Computed values

orthorhombic NaBi<sub>3</sub>O<sub>4</sub>Br<sub>2</sub> (Amm2, No. 38) by HISS → computed smallest direct gap 4.296 eV
cubic Ni<sub>6</sub>Zn<sub>2</sub>N (Fm-3m, No. 225) by PBEsol (remark: without LO-TO splitting) → top optical phonon 636 cm⁻¹